MEAM (force field) predicts that the (110) surface of bcc Fe (space group Im-3m) (6.0 Å film) has a surface energy of 2.35 J/m^2. Experiment gives Fe (bcc, Im-3m) a mean surface energy of 2.1 J/m².

DFT-LDA gives the (11-20) surface of Cd2SeTe (space group P3m1) (8.9 Å film) an ionization potential of 5.79 eV.

DFT (r2SCAN) predicts that the (001) surface of CrB-type CaSi (space group Cmcm) (7.7 Å film) (remark: doubtful: it includes the strain energy of another functional's geometry) has a surface energy of 0.85 J/m^2.

DFT (r2SCAN) gives RuOs3 (space group Imm2) (remark: doubtful: it includes the strain energy of another functional's geometry) a ΔH_mix from the P63/mmc end members Os and Ru of -8.670 meV/atom.

AM05 gives a (1 0 0)-oriented surface of ordered Sc0.75In0.25N (space group I4/mmm) (t_film = 11.3 Å) an ionization potential of 3.70 eV.

DFT (PBEsol) gives ordered AlP0.75As0.25 (space group Cm) a V/N of 21.1 Å^3/atom.

BLYP predicts that a neutral O vacancy in rutile (TiO2) (24-atom supercell) has a calculated largest gap near EF of 2.193 eV and a calculated HOMO-LUMO energy gap ΔEHL of 0.000 eV. Experiment gives undoped TiO2 (rutile, P42/mnm) a band gap of 3.05 eV (approximate).

DFT (PBEsol) predicts that the (100) surface of CaCo2P2 (space group I4/mmm) (5.7 Å film) has a surface energy of 1.61 J/m^2.

DFT (PBEsol) gives a neutral Te vacancy (site 1 of 5) in a sheet of ordered GeSb2Se1.5Te2.5 (28-atom supercell) a thickness excluding van der Waals radii of 10.86 angstrom, a mean radial displacement of the defect's first coordination shell (positive outward) of -0.058 angstrom and a largest displacement magnitude among host-lattice atoms of 0.259 angstrom.

DFT-LDA gives ordered InAs0.5P0.25Sb0.25 (space group P-42m) a longitudinal wave speed cL in a polycrystal of 4.088 km/s, a shear sound speed (polycrystalline) of 2.179 km/s and a θD^el of 237.6 K.

optB88-vdW gives the (100) surface of LaYSi (space group I4/mmm) (6.7 Å film) (remark: doubtful: it includes the strain energy of another functional's geometry) a surface energy of 1.18 J/m^2.

PBE+D3(BJ) gives a nanosheet of NbSeSBr2 (space group P-1) (number of layers: 1) a cleavage energy of 0.30 J/m^2.

DFT (PBE) predicts that Sn2SiGeO8 (space group Immm) has a calculated band-gap energy of 1.85 eV.

PET-MAD-S 1.6 (machine-learned potential) gives ordered Ga0.8Al0.2Sb (space group Imm2) a ΔHf of -0.24 eV atom⁻¹.

DFT-LDA gives a sheet of 3R-MoS2 (space group R3m) (2 layers) a cleavage energy of 0.38 J/m^2.

DFT (PBEsol) predicts that a (0 1 0)-oriented surface of LiTaO3 (space group Cmcm) (t_film = 11.3 Å) has a surface energy of 3.14 J/m^2.